We ran r2SCAN on a random solid solution of Ni3Ge0.25Fe0.75 (Pm-3m, cubic) and found that its volume is 11 Å³/atom. When a random solid solution of Sn0.5Ir0.5O2 (P4_2/mnm, tetragonal) is calculated with r2SCAN (remark: Its Ir was calculated without spin, though such an ion may have a moment. In our three tests the state with spin was the lower, so these values may be a wrong state's), the volume is 11 Å³/atom. We ran r²SCAN+rVV10 on rhombohedral NiPt3Se8 (R-3m, rhombohedral) and found that its volume is 22 Å³/atom. We ran r²SCAN+rVV10 on a random solid solution of LaCo0.25Ru0.75Si (P4/nmm, tetragonal) and found that its volume is 21 Å³/atom.